First-principles data

compound; case; functional; remark; result
Rh(cyclo[CCHCHCHCH]) adsorbed on Si-terminated MnP-type RhSi(011) (axes b < a < c); -; rev-vdW-DF2; this method missed its lab check; ΔE_f (vs. Rh(s), CH₄(g), H₂(g)) 5.11 eV
cyclic C(CH)CHCHCHCH adsorbed on the Rh(211) surface; -; rev-vdW-DF2; this method missed its lab check; ΔE_f [CH₄(g)/H₂(g) reference] 5.00 eV
surface-bound Ti[N(CH₃)₂]2 on Al₃Ti(110) with aluminum termination; -; optB88-vdW//rev-vdW-DF2; the same calculation in rev-vdW-DF2 missed its lab check; formation energy (reference phases: Ti(s), CH₄(g), NH₃(g), H₂(g)) 1.10 eV
tmm adsorbed on Ru/Si-terminated CsCl-type RuSi(110); tmm: trimethylenemethane; optB88-vdW//rev-vdW-DF2; the same calculation in rev-vdW-DF2 missed its lab check; ΔE_f [CH₄(g)/H₂(g) reference] 3.41 eV
BHCl(ads) on Ir(111); -; optB88-vdW//rev-vdW-DF2; the same calculation in rev-vdW-DF2 missed its lab check; reaction energy to form it from the gases BH₃, HCl and H₂ -2.45 eV
interstitial oxygen in amorphous indium gallium zinc oxide (In:Ga:Zn = 1:2:1); at a site where it rests at charge 0 as a peroxide ion, with O bonded to In at 2.14 Å, In at 2.20 Å, and O bonded to Zn at 2.01 Å, Zn at 2.21 Å, In at 2.25 Å, Fermi level at the conduction band minimum, against ½O2; DD-PBE0; "a learned potential made the glass; not checked against measurements, and a related check on crystals missed; a single hole may be bound too weakly; one site in one model"; charged-state formation energy (q = -1) 0.01 eV
CHC on O-precovered Ru(0001) (3.9 O/nm²); slab area 1.02 × 10⁻¹⁴ cm² per cell; RPBE//rev-vdW-DF2; the same calculation in rev-vdW-DF2 missed its lab check on clean surfaces; "ΔE_f [CH₄(g)/H₂(g) reference] 3.25 eV; shift in adsorption energy vs. the clean surface (positive if weaker) 0.67 eV"
interstitial chlorine in amorphous indium zinc oxide (In:Zn = 2:1); at a site where it relaxes in charge state -1 to a chloride ion with one Cl–Zn bond of 2.60 Å and two Cl–In bonds of 2.62 and 2.86 Å, Fermi level at the CBM, relative to ½Cl₂; DD-PBE0; "a learned potential made the glass; not checked against measurements; one site in one model; includes a lasting rearrangement of the glass"; charged-state formation energy (q = -1) -1.29 eV
CH₂OH(ads) on Mo(111); -; optB88-vdW//rev-vdW-DF2; the same calculation in rev-vdW-DF2 missed its lab check; reaction energy to form it from the gases CH₄, H₂O and H₂ 0.49 eV
CH3C(CH3)N adsorbed on N-terminated ε-TaN(10-11); -; optB88-vdW//rev-vdW-DF2; the same calculation in rev-vdW-DF2 missed its lab check; reaction energy to form it from the gases CH₄, NH₃ and H₂ 0.57 eV
Mo((CH3)3CNH)((CH3)3CN)(NH3) adsorbed on Mo/N-terminated β-Mo2N(001); -; RPBE//rev-vdW-DF2; "the same calculation in rev-vdW-DF2 missed its lab check; the program warned about an electronic state"; formation energy (reference phases: Mo(s), CH₄(g), NH₃(g), H₂(g)) 6.72 eV
SiH₃SiH₂ adsorbed on the Cp-precovered, Ni/Si-terminated NiSi(111) surface (1.9 Cp/nm²); slab area 1.54 × 10⁻¹⁴ cm² per cell; r2SCAN+rVV10//rev-vdW-DF2; the same calculation in rev-vdW-DF2 missed its lab check on clean surfaces; ΔE_f [SiH₄(g)/H₂(g) reference] -1.11 eV
CH2CH adsorbed on Al-terminated θ-CuAl2(001); -; r2SCAN+rVV10//rev-vdW-DF2; the same calculation in rev-vdW-DF2 missed its lab check; ΔE_f [CH₄(g)/H₂(g) reference] 1.48 eV
near-interfacial O_i defect in an a-HfO₂/a-InGaZn₄O₇ stack; 1.2 Å into the amorphous HfO₂ from interface 1, bonded to 2 O in charge +2 and to 2 Hf + 1 Zn in charge -2, E_F at the VBM of amorphous InGaZn₄O₇, vs. O₂ molecules; r2SCAN; "one site in one model; the defect moves or rebonds away from this site; not checked against measurements"; "ΔH_f (q = 0) 0.33 eV; ΔH_f (q = -1) 1.32 eV"
cyclo[CH(SiI₂)CHCHCHCH] adsorbate on the Si-terminated (110) surface of Mo₃Si; -; r2SCAN+rVV10//rev-vdW-DF2; the same calculation in rev-vdW-DF2 missed its lab check; ΔE_form (ref. HI(g), SiH₄(g), CH₄(g), H₂(g)) 2.61 eV
CH₃CCH₂ adsorbed on C49 TiSi₂(021) with Si termination (a < c < b setting); -; optB88-vdW//rev-vdW-DF2; the same calculation in rev-vdW-DF2 missed its lab check; ΔE_f [CH₄(g)/H₂(g) reference] 2.22 eV
an interstitial N2 molecule in amorphous In-Ga-Zn oxide (In:Ga:Zn = 2:1:1); mean over sites beside voids, Fermi level at the conduction band minimum, against N2 gas; DD-PBE0; "a learned potential made the glass; not checked against measurements; without dispersion"; charged-state formation energy (q = 0) 1.25 eV
Cl on O's site in amorphous In-Ga-Zn oxide (In:Ga:Zn = 1:3:2); at an O site originally bonded to Ga at 1.82 Å, Zn at 1.99 Å, Zn at 2.00 Å, Zn at 2.02 Å, Fermi level at the conduction band minimum, against ½Cl2 and ½O2; HSE06 (relaxed in HSE06); "a learned potential made the glass; not checked against measurements; one site in one model"; charged-state formation energy (q = +1) 2.58 eV
O-O dimer formed by self-trapped holes (peroxide, defect charge +2) in an amorphous oxide with cation ratio In:Ga:Zn = 1:4:1; localized within a few Å of an O site at the valence band maximum, originally coordinated by one Ga (1.90 Å) and two Zn (1.91, 1.98 Å), Fermi level at the CBM, referenced to the defect-free film; r2SCAN; "a learned potential made the glass; not checked against measurements, and a related check on crystals missed; one site in one model; includes a lasting rearrangement of the glass; the holes would rather be in the valence band"; charged-state formation energy (q = +2) 4.37 eV
amorphous indium zinc oxide (5:1 In:Zn) with one O replaced by N; O site with Zn–O = 1.93 Å and In–O = 2.10, 2.14 Å before defect formation, E_F = E_CBM, chemical potentials from ½N₂ and ½O₂; r2SCAN; "a learned potential made the glass; not checked against measurements, and a related check on crystals missed; one site in one model"; charged-state formation energy (q = +1) 4.39 eV
one added water molecule (whole or as two hydroxyls) in amorphous In-Ga oxide (In:Ga = 1:1); at a site beside a void where it rests at charge 0 as two hydroxyls, with O bonded to In at 2.13 Å, In at 2.21 Å, and O bonded to In at 2.13 Å, In at 2.14 Å, Fermi level at the conduction band minimum, against water vapour; DD-PBE0; "a learned potential made the glass; not checked against measurements, and a related check on crystals missed; without dispersion; one site in one model"; charged-state formation energy (q = 0) -0.71 eV
interstitial O near the interface of Si4O5N2 on Si(001); 0.9 Å into the Si from interface 2, bonded to 2 Si at charge 0, Fermi level at the VBM of Si, against O2 molecules; HISS; "one site in one model; not checked against measurements"; ΔH_f (q = 0) -4.62 eV
oxygen vacancy near the a-HfO₂/a-In₃GaZn₂O₈ interface; d = 1.6 Å from interface 2 into a-In₃GaZn₂O₈, first shell 1 Hf / 2 In / 1 Zn, E_F = E_V (a-In₃GaZn₂O₈), μ ref. O₂ molecule; r2SCAN; "one site in one model; includes a wider rearrangement of the stack; a lower structure may be missing; not checked against measurements"; ΔH_f (q = +2) 0.24 eV
interstitial fluorine in amorphous indium gallium zinc oxide (In:Ga:Zn = 5:1:6); at a site where it rests at charge -1 as a fluoride ion, with F bonded to Ga at 2.02 Å, In at 2.32 Å, Zn at 2.46 Å, Fermi level at the conduction band minimum, against ½F2; r2SCAN; "a learned potential made the glass; not checked against measurements; one site in one model; includes a lasting rearrangement of the glass"; charged-state formation energy (q = -1) -3.16 eV